Calculated properties

When PrLaI6 in Amm2, no. 38 is calculated with r2SCAN+rVV10 (remark: 4f levels left out), the calculated least direct gap is 2.30 eV, the calculated band gap with spin-orbit coupling is 1.85 eV and the calculated least direct gap with spin-orbit coupling is 2.12 eV.
We ran DFT-HSE06 on BiHoRb2Se4 in P2/m, no. 10 (remark: 4f levels left out) and found that its calculated least direct gap is 2.57 eV.